Simulation summary

Y4Ti4Ga3Ge (No. 107) | hybrid DFT (HSE06) | calculated Eg: 0.00 eV
BaZnO2 (P3121), -3% uniaxial strain along [1-100], other dimensions held | PET-MAD-S 1.6 (machine-learned potential) | lowest optical phonon frequency at Γ (imaginary shown as negative): 76.91 1/cm
KRuO3 (No. 11) | DFT (PBEsol) | electronic DOS in a window of about ±0.2 eV centered on the Fermi energy: 0.593 states/eV per atom | spin polarization near the Fermi level: 4.51 % | maximum local spin moment: 0.266 Bohr magnetons
TaPd2Pt (No. 123) | DFT (PBEsol) | bulk modulus B: 252 GPa
Ca2SnTe3 (No. 71), -1% uniaxial deformation along [010] | DFT (PBEsol) | volume per atom: 31.2 Å3/atom
ZnScSe2 (P4/mmm), on the lattice of MgScSe2 | DFT (PBEsol) | ρλ perpendicular to the c-axis: 12.95 10⁻¹⁶ Ω m² | out-of-plane (c-axis) ρλ product: 16.63 10⁻¹⁶ Ω m²
Sc2H2IBr3 (No. 156) | optB88-vdW | formation enthalpy: -1.65 eV atom⁻¹
Sr2SiO4 (No. 139) | r2SCAN+D3(BJ) (remark: without LO-TO splitting) | highest optical phonon frequency at Γ: 632 1/cm
CuCoP (No. 129) | DFT (LDA) | formation enthalpy: -0.42 eV atom⁻¹
Pt2P3N (No. 4) | DFT (r2SCAN) | volume per atom: 14.2 Å3/atom
ZrCu2Hg (No. 225) | PBEsol+SOC | lowest optical phonon frequency at Γ (imaginary shown as negative): 130.8 1/cm
B2NP (R3m) | DFT (PBEsol) | lowest optical phonon frequency at Γ (imaginary shown as negative): 289.1 1/cm
Ca2ReNi2 (C2/m) | DFT (r2SCAN) | bulk modulus B: 83 GPa
Li2BaTiO4 (No. 121) | DFT (r2SCAN) | εs: 11.1
NaAg4Cl5 (No. 139) | DFT (r2SCAN) (remark: without LO-TO splitting) | highest optical phonon frequency at Γ: 198 1/cm
ordered Hg0.25Mg0.75Se (No. 215) | DFT (r2SCAN) | formation enthalpy: -1.16 eV atom⁻¹
Rh3Cd2Sb (No. 164), constrained to the Rh3Zn2Sb lattice | vdW-DF-cx | electronic DOS in a window of about ±0.2 eV centered on the Fermi energy: 0.583 states/eV per atom
Rb2K2OBr2 (No. 139) | DFT (PBEsol) | lowest optical phonon frequency at Γ (imaginary shown as negative): 42.12 1/cm
GaAlB2N4 (Pm), -3% biaxial strain in the (010) plane | DFT (r2SCAN) | calculated Eg: 4.61 eV
ScMoCr4 (F-43m) | DFT (r2SCAN) | volume per atom: 13.6 Å3/atom
BeAl2SiN4 (I-42m) | AM05 | mean electronic dielectric constant ε∞: 4.594 | polarization-averaged long-wavelength refractive index: 2.143 | Δn (ne − no): -0.001
Ca2AuCu (Fm-3m) | DFT (PBEsol) | electronic DOS in a window of about ±0.2 eV centered on the Fermi energy: 0.709 states/eV per atom | mean magnitude of the group velocity on the Fermi surface: 6.162 10⁵ m/s | Hill-averaged shear modulus GH: 22.44 GPa | Young's modulus E in the Hill approximation: 58.62 GPa | stiffness matrix element C11: 73.33 GPa | stiffness matrix element C12: 38.95 GPa
PNS (No. 24) | DFT (r2SCAN) | formation enthalpy: -0.22 eV atom⁻¹
Mg3Y3Zn2Al (P-62m) | AM05 (remark: doubtful: it relaxed to a cell whose proportions differ from the given one's by over 8%) | volume per atom: 22.3 Å3/atom
InAg4Sn (No. 12) | DFT (r2SCAN) | average distance from the In site to its 12 nearest neighbors: 3.031 Å
AgCuS (No. 194), constrained to the NaCuS lattice | DFT (r2SCAN) | electronic DOS in a window of about ±0.2 eV centered on the Fermi energy: 0.060 states/eV per atom
Ba2Ag5LaSe5S (No. 8), under biaxial strain of +1% in the (010) plane, other dimensions fixed | DFT (r2SCAN) | lowest optical phonon frequency at Γ (imaginary shown as negative): 31.69 1/cm | mean electronic dielectric constant ε∞: 6.880 | polarization-averaged long-wavelength refractive index: 2.623
Au5Sn (No. 12) | DFT (r2SCAN) | electronic DOS in a window of about ±0.4 eV centered on the Fermi energy: 0.312 states/eV per atom | highest Γ-point phonon frequency of the simulation cell: 124.3 1/cm
GdLiO2 (No. 166) | HSE12s | directionally averaged hole effective mass (harmonic mean): 1.175 m_0 | maximum local spin moment: 6.959 Bohr magnetons
RbBrCl2 (No. 194) | DFT (PBEsol) (remark: without LO-TO splitting) | highest optical phonon frequency at Γ: 306 1/cm
Cs2SrFeO6 (No. 225) | DFT (PBEsol) (remark: not the ground state; doubtful) | longitudinal wave velocity of the polycrystalline aggregate: 4.625 km/s | polycrystalline transverse sound velocity: 2.556 km/s | Debye temperature ΘD from the average sound velocity: 333.9 K
As5P3 (No. 156), +3% uniaxial deformation along [11-20] | HISS+SOC | calculated Eg: 0.00 eV